Computed values

r2SCAN+rVV10 run on C6H4Cl2CuN2 (P21/c) finished: C46 = 2.4 GPa